crystal; space group; case; functional; remark; result
Ca2SnS4; Ama2; neutral S vacancy (site 3 of 3), 28-atom cell; HSE06; doubtful: the result may have an error that comes from the set-up or the analysis; mean outward shift of the defect site's first shell of neighbours -0.414 Å
MoW4NbC6; P-6m2, hexagonal; neutral Mo-on-W antisite defect (site 1 of 2), 48-atom cell; r2SCAN; -; "mean outward shift of the defect site's first shell of neighbours 0.005 Å; largest shift of a host atom 0.007 Å"
NiFe3Zr2; R-3m, rhombohedral; neutral Fe-on-Zr antisite defect, 24-atom cell; PBEsol; not the ground state; "mean outward shift of the defect site's first shell of neighbours -0.047 Å; largest shift of a host atom 0.207 Å"
Zr5P2Se4; C2/m, monoclinic; neutral P-on-Se antisite defect (6-fold site), 33-atom cell; r²SCAN+D3(BJ); -; "mean outward shift of the defect site's first shell of neighbours -0.122 Å; largest shift of a host atom 0.134 Å"
GaAgBr2I2; P1, triclinic; neutral vacant Ag site, 30-atom cell; r2SCAN; -; "mean outward shift of the defect site's first shell of neighbours -0.099 Å; largest shift of a host atom 0.332 Å"
AlGa5P3As3; P3m1, trigonal; neutral vacant As site (site 2 of 3), 36-atom cell; r2SCAN; -; "mean outward shift of the defect site's first shell of neighbours -0.240 Å; largest shift of a host atom 0.360 Å"
NiSr2H5; I4mm, tetragonal; neutral vacant Sr site, 32-atom cell; r2SCAN; -; "mean outward shift of the defect site's first shell of neighbours 0.134 Å; largest shift of a host atom 0.305 Å"
PdSe6Br2; P-1; neutral Br vacancy, 27-atom cell; r²SCAN+D3(BJ); -; "mean outward shift of the defect site's first shell of neighbours 0.431 Å; largest shift of a host atom 0.688 Å"
Ag2ScSb; P4/mmm, tetragonal; neutral Ag-on-Sc antisite defect, 32-atom cell; r2SCAN; -; "mean outward shift of the defect site's first shell of neighbours -0.024 Å; largest shift of a host atom 0.063 Å"
PuRu2; Fd-3m; neutral Ru vacancy, 24-atom cell; PBEsol; -; "mean outward shift of the defect site's first shell of neighbours -0.086 Å; largest shift of a host atom 0.089 Å"
Hf2ZrSnSe8; P2/m; neutral Sn-on-Hf antisite (site 2 of 2), 24-atom cell; rVV10; -; "mean outward shift of the defect site's first shell of neighbours 0.068 Å; largest shift of a host atom 0.071 Å"
Al8WHf3; Cm, monoclinic; neutral vacant Hf site (next to 12 Al, 1 Hf and 3 W), 36-atom cell; r2SCAN; -; "mean outward shift of the defect site's first shell of neighbours 0.027 Å; largest shift of a host atom 0.189 Å"